Sr₂ZnGa₃Al₄ [#115], Au_Ga center (4-fold site), 1 in 12 | TM | density of states within about 0.4 eV of the Fermi energy 0.272 states/eV per atom
Ge₈S₃SeTe₄ [#8] | DFT (PBEsol) | bulk modulus B_0 40 GPa
ZrI₂Cl [#38], F_Cl center, 25% F | r2SCAN+D3(BJ)-ATM | computed maximum bandgap in the neighbourhood of the Fermi energy 1.086 eV | computed energy of the lowest unoccupied state relative to the highest occupied state 0.312 eV
HfMoGe [#157], neutral V_Ge center (next to 3 Hf and 6 Mo), 27-atom cell, from the pure elements | DFT (r2SCAN) | defect formation energy 3.01 eV
Hf₂ZnC(11-20) surface [#166], 6.5 Å film | DFT-LDA | workfunction 3.03 eV
TlCdInBr₆(11-20) surface [#149], 7.0 Å film | hybrid DFT (HSE06) | computed electronic band gap 4.04 eV
MgScRhPd, (110) film, about 11 Å thick, with Ag for the outermost Mg | DFT (PBEsol) | density of states within about 0.2 eV of the Fermi energy 0.406 states/eV per atom
Cs₂MnZnF₆ [#225] | optPBE-vdW | largest atomic spin magnetic moment 4.556 Bohr magnetons